DFT results

1. BiNi2BP2O10 (space group P21/m): r²SCAN+U minimum B–O interatomic distance 1.47 angstrom, minimum P–O interatomic distance 1.52 angstrom, minimum Ni–O interatomic distance 2.03 angstrom, minimum Bi–O interatomic distance 2.14 angstrom
2. monoclinic Ga2SrAs2 (space group P2/m, no. 10), Te at the As position (Te_As), site 2n at 0.26 0.5 0.53: DD-RSH-CAM (0/+1) CTL above the VBM 0.88 eV, (0/+1) CTL below the CBM 0.00 eV
3. Sr7Zr(BO3)6 (space group R-3), O vacancy, site 18f at 0.01 0.74 0.8, in the growth that favours it most: r²SCAN with HSE06 band edges formation energy ΔEf with the Fermi level at the center of the bandgap 1.47 eV
4. L12 titanium trialuminide (space group Pm-3m, no. 221), (110) slab, half a layer of Al termination above TiAl: r2SCAN surface formation energy 1.54 J m-2
5. rutile-type iridium oxide, single sulfur impurity atom: r2SCAN (remark: it replaces O) ΔH_soln (at solute saturation) 1.77 eV, solute misfit volume 9.3 Å³ per solute atom
6. orthorhombic MgCa4S5 (space group Immm, no. 71), (105) slab, MgCa4S5 termination above MgCa4S5, from the bulk band edges: HSE06 IP 5.42 eV
7. Mg0.371Cd0.629Te (space group F-43m, no. 216), substitutionally disordered alloy: r²SCAN+rVV10 atomic volume 34.1 Å3/atom
8. monoclinic HgBiO2Br (space group P21/m, no. 11): r²SCAN+rVV10 E_exf 37.6 meV/Å², energy of exfoliation 121 meV per atom, exfoliation energy without layer relaxation 48.8 meV/Å², monolayer IP 6.74 eV